DFT results

GGA-PBE predicts that HfZr3O8 in Amm2 (-0.75% biaxial strain in the (001) plane) has a unit-cell parameter a of 3.588 angstrom, a b of 7.172 angstrom, a c of 10.57 angstrom, a crystallographic density D_x of 7.084 g/cm3, an average nearest-neighbor distance ⟨d_NN⟩ of 2.067 angstrom and a shortest bond length from Hf to its first coordination sphere of 2.057 angstrom.

HSE gives Sc8AlBN10 in R-3m a calculated smallest direct gap of 2.175 eV.